Crystal  Space group  Theory  Remark  Energy difference ΔE with respect to the Pccn phase [meV per atom]
lithium manganese fluoride LiMnF3  R-3  WC  not the ground state; doubtful: it includes the strain energy of another functional's geometry  6.37